Simulation summary

With r²SCAN+rVV10, we obtain for Ga3SeS2 (space group C2/m) (+0.8% biaxial strain in the (010) plane) a hole mass (harmonic mean over directions) of 0.377 m_e.
Calculations on In2GaAlP2As2 (space group Pm) with PBE yield a hole mass (harmonic mean over directions) of 0.122 m_e.
Calculations on Pb4SSe3 (space group P-6m2) with r2SCAN yield a hole mass (harmonic mean over directions) of 0.275 m_e.
Calculations on Al2PAs (space group R3m) with PBEsol yield a hole mass (harmonic mean over directions) of 0.279 m_e, a shear modulus (Hill average) of 42.50 GPa, a Young's modulus (Hill average) of 108.2 GPa, an elastic constant C11 of 144.2 GPa and an elastic constant C12 of 51.21 GPa.
With revPBE, we obtain for Ga2GeSiO7 (space group Cm) (remark: doubtful) a hole mass (harmonic mean over directions) of 2.190 m_e.
Calculations on In2PI (space group P-6m2) with rev-vdW-DF2 yield a hole mass (harmonic mean over directions) of 5.069 m_e.
Calculations on YAl3O6 (space group R3) (in the unit cell of InAl3O6) with PBE (remark: doubtful) yield a hole mass (harmonic mean over directions) of 1.967 m_e.
Calculations on ruthenium tetraoxide (space group C2/c) (under an applied pressure of 8 GPa) with vdW-DF-C09 (remark: doubtful) yield a hole mass (harmonic mean over directions) of 1.326 m_e.
With PBEsol, we obtain for Zn10SSe8Te (space group Cm) (-1% biaxial strain in the (001) plane) (remark: doubtful) a hole mass (harmonic mean over directions) of 0.265 m_e.
With PBE, we obtain for KLiTa2O6 (space group R3m) a hole mass (harmonic mean over directions) of 1.627 m_e.
With PBE, we obtain for Cu2GaAlTe4 (space group I-4) a hole mass (harmonic mean over directions) of 0.157 m_e.
Calculations on Pb2BiTaO6 (space group Amm2) with LDA yield a hole mass (harmonic mean over directions) of 0.584 m_e.
In experiments on CdS (P63mc) at ambient pressure, the hole mass is 0.8 m_e (300 K). Calculations on zinc-blende cadmium monosulfide (space group F-43m) (under an applied pressure of 1 GPa) with PBEsol yield a hole mass (harmonic mean over directions) of 0.267 m_e.
With LDA, we obtain for antifluorite dipotassium telluride (under +6.75% shear between [001] and [110]) (remark: doubtful) a hole mass (harmonic mean over directions) of 2.064 m_e.
Calculations on CsLuTi2O6 (space group Amm2) with r2SCAN yield a hole mass (harmonic mean over directions) of 1.601 m_e.
Calculations on zinc metasilicate (space group Ibam) ([001] axis strained uniaxially by -1.2%) with PBE yield a hole mass (harmonic mean over directions) of 1.666 m_e, an energy relative to the unstrained cell of 1.056 meV/atom and a uniaxial stress, positive in tension of -2.081 GPa.